* a-SiO2 with a surface OH coverage of 4.1 per nm², reaction Ru(tmm)(CO)3 → Ru(tmm)(CO)2* + CO (Ru(tmm)(CO)3 = tricarbonyl(trimethylenemethane)ruthenium) at a full inhibitor layer of phenylphosphonic acid (bound by PhPO3H2 + OH* → PC6H6O3* + H2O; 3.4 per nm²), 1.45 nm² slab cell, gas phase at 10 Pa: transition-state theory on rev-vdW-DF2//r2SCAN+rVV10 (remark: not checked against measurements; from a constrained structure, not a true saddle; one patch of a glass that a learned potential made; the slab has a lower form; with estimated vibrations) lg(k/s⁻¹) for the reaction starting from the adsorbed state, 250 °C -50.9
* amorphous HfO2 with 6.7 OH per nm², reaction O-H* + Hf(OtBu)4 → O-Hf(OtBu)3* + tBuOH (Hf(OtBu)4 = tetrakis(tert-butoxo)hafnium) at a full inhibitor layer of (dimethylamino)trimethylsilane (bound by SiMe3(NMe2) + H* → SiC3H9* + C2H7N; 2.5 per nm²), 1.19 nm² cell, gas at 10 Pa: transition-state theory on ωB97M-V//r2SCAN+rVV10 (remark: not checked against measurements; a surface atom is drawn up, over an unknown barrier; an unconfirmed saddle; crowded by its periodic images; one patch of a glass that a learned potential made; the top may be a constrained point on the way into the layer; with estimated vibrations) lg(k/s⁻¹) for the reaction starting from the adsorbed state, 250 °C -2.9